{"compound": "a 4-atom Pt cluster on Ru(0001), with a quarter layer of O in hcp hollows (2×2)", "system": "lowest flat-lying form", "method": "r2SCAN+rVV10", "remark": "the slab's magnetism may be an artefact", "shortest Pt-Pt bond length in the cluster [angstrom]": 2.57, "shortest adsorbate–Ru(surface) distance [angstrom]": 2.49, "Q_Bader of the cluster [e]": -0.75, "sum of the Hirshfeld spin moments of the cluster atoms [Bohr magnetons]": 0.0, "cluster/support interaction energy with the isolated cluster kept at its adsorbed geometry (positive for attraction) [eV]": 12.93}
{"compound": "a 6-atom Pt cluster on Ag(111)", "system": "lowest flat-lying form", "method": "r2SCAN+rVV10", "shortest Pt-Pt bond length in the cluster [angstrom]": 2.57, "shortest adsorbate–Ag(surface) distance [angstrom]": 2.72, "Q_Bader of the cluster [e]": -1.22, "sum of the Hirshfeld spin moments of the cluster atoms [Bohr magnetons]": 1.8, "cluster/support interaction energy with the isolated cluster kept at its adsorbed geometry (positive for attraction) [eV]": 11.26}
{"compound": "4-atom platinum cluster on the (0001) surface of cobalt", "system": "lowest in energy among the heaped or upright isomers", "method": "RPBE", "shortest Pt-Pt bond length in the cluster [angstrom]": 2.61, "shortest adsorbate–Co(surface) distance [angstrom]": 2.44, "Q_Bader of the cluster [e]": -1.17, "sum of the Hirshfeld spin moments of the cluster atoms [Bohr magnetons]": 1.7, "cluster/support interaction energy with the isolated cluster kept at its adsorbed geometry (positive for attraction) [eV]": 8.35}
{"compound": "6-atom platinum cluster on the (110) surface of molybdenum", "system": "lowest in energy among the heaped or upright isomers", "method": "r2SCAN+rVV10", "shortest Pt-Pt bond length in the cluster [angstrom]": 2.58, "shortest adsorbate–Mo(surface) distance [angstrom]": 2.46, "Q_Bader of the cluster [e]": -3.50, "sum of the Hirshfeld spin moments of the cluster atoms [Bohr magnetons]": 0.0, "cluster/support interaction energy with the isolated cluster kept at its adsorbed geometry (positive for attraction) [eV]": 22.70}
{"compound": "a 5-atom Pt cluster on monolayer MoS2", "system": "lowest flat-lying form", "method": "r2SCAN+rVV10", "shortest Pt-Pt bond length in the cluster [angstrom]": 2.54, "shortest adsorbate–S(surface) distance [angstrom]": 2.17, "Q_Bader of the cluster [e]": -0.03, "sum of the Hirshfeld spin moments of the cluster atoms [Bohr magnetons]": 1.2, "cluster/support interaction energy with the isolated cluster kept at its adsorbed geometry (positive for attraction) [eV]": 4.76}